lutetium oxysulfide (P-3m1) | r2SCAN | Lu-projected ⟨ωph⟩ 134 cm⁻¹ | O-projected ⟨ωph⟩ 437 cm⁻¹ | S-projected ⟨ωph⟩ 251 cm⁻¹
TlBSe3 (Cc) | r2SCAN | Tl-projected ⟨ωph⟩ 34 cm⁻¹ | B-projected ⟨ωph⟩ 567 cm⁻¹ | Se-projected ⟨ωph⟩ 148 cm⁻¹
gadolinium sesquichloride (C2/m) | r2SCAN+rVV10 | Gd-projected ⟨ωph⟩ 102 cm⁻¹ | Cl-projected ⟨ωph⟩ 179 cm⁻¹
CoTeSe2 (P2_1/m) | r2SCAN+rVV10 | Co-projected ⟨ωph⟩ 205 cm⁻¹ | Te-projected ⟨ωph⟩ 89 cm⁻¹ | Se-projected ⟨ωph⟩ 153 cm⁻¹